Simulation summary

At the r2SCAN+rVV10 level, oxygen vacancy near the a-Al2O3/a-SiO2 interface (6.1 Å into the amorphous SiO2 from interface 1, total charge 0, reaction: among the atoms of Si-Si + a free H atom, a step that forms Si-H) (remark: one path at one site in one model; may include a change elsewhere in the stack; not checked against measurements) shows an energy of the final state relative to the neutral site alone and a free H atom of -3.54 eV.